Simulation summary

Calculations on Fr₂PdAs₂ (francium palladium arsenide) (Cmcm, #63) with r2SCAN+rVV10 yield a VB1–VB2 splitting of 0.00 eV.
Calculations on C₂₀H₂₂N₈Pd (P1̄, #2) with r2SCAN+rVV10 yield a VB1–VB2 splitting of 0.39 eV.